Simulation summary

With r²SCAN, we obtain for the Va_P (q = 0) defect (site 3 of 8) in Al₄GaIn₃P₈ (#156) (48-site supercell) (remark: doubtful) a total magnetization of the cell of 1 μ_B. With HSE06, we obtain for the Sb_Te defect (next to 3 Hg and 1 Zn) in ordered Hg₀.₅Zn₀.₅Te (#31) (1-in-16 replacement) a theoretical largest energy gap near the Fermi level of 0.735 eV and a theoretical HOMO-LUMO energy gap ΔEHL of 0.000 eV. With HSE06, we obtain for the Va_Ga (q = 0) defect (site 1 of 3) in Ga₃Ba₄Ge (#25) (32-site supercell) an average DOS within approximately ±0.4 eV of the Fermi level of 0.650 states/eV per atom. With MACE-MPA-0 (machine-learned potential), we obtain for the Va_Na (q = 0) defect in NaC₂O₂ (#14) (relative to the pure elements, supercell of 40 atoms) a formation enthalpy of 2.49 eV. Calculations on PtRhCo₂V₂ (#6) with r²SCAN yield a density of 11.49 g/cm^3, an average nearest-neighbor distance of 2.556 Å, a Rh–neighbour distance averaged over the 12 closest atoms of 2.623 Å and a Co–neighbour distance averaged over the 12 closest atoms of 2.594 Å. Calculations on Ag₈SbAsP (#5) with r²SCAN yield an atomic volume of 19.3 Å^3/atom. With HSE06, we obtain for Hf5ZrMnZn5 (Imm2) an average DOS within approximately ±0.4 eV of the Fermi level of 0.344 states/eV per atom. Calculations on P substituting for N in Ba2IrAgN (P4/mmm) (1 in 6) with PBEsol yield a substitution energy E_sub of 0.75 eV. With LDA, we obtain for the Sn_Bi defect in BiZrY (#139) (1-in-10 replacement) an average DOS within approximately ±0.4 eV of the Fermi level of 0.992 states/eV per atom. Calculations on the Ag_Zn defect (site 3 of 3) in Zn₁₁Sr (#141) (1-in-22 replacement) with vdW-DF2 (remark: doubtful: it includes the strain energy of another functional's geometry) yield a substitution energy E_sub of -0.05 eV. With HSE06, we obtain for GaAlNi₂Zr₈ (#89) an atomic volume of 19.5 Å^3/atom. Calculations on Cd₄SSe₂Te (#38) with PBEsol yield a bulk elastic modulus of 50 GPa.